First-principles data

| crystal | space group | functional | bulk modulus [GPa] |
|---|---|---|---|
| BiIn3Te2 | No. 164 | r2SCAN+rVV10 | 50 |